compound & system & method & remark & log10 of the zero-point-corrected forward rate per second (at 125 °C) & log10 of the zero-point-corrected forward rate per second (at 400 °C) \\
\hline
a Si dangling bond (backed by two C and one N) near the interface of nitrided SiO2 on 4H-SiC(11-20) & 0.6 Å into the 4H-SiC from interface 1, total charge 0, reaction: Si• + H2O → Si-OH + H & RPBE + transition-state theory with a kT/h prefactor & one path at one site in one model; the bonds that change differ from those named; the reactants have a lower arrangement; not checked against measurements & 5.7 & 8.9 \\
V_O near the a-HfO2/a-SiO2 interface, model 2 & 1.2 Å into the amorphous SiO2 from interface 1, total charge 0, reaction: Si-Si + HF → Si-F + H-Si & RPBE + transition-state theory with a kT/h prefactor & one path at one site in one model; an end point may not be fully relaxed; may include a change elsewhere in the stack; the reactants have a lower arrangement; not checked against measurements & -7.1 & 1.3 \\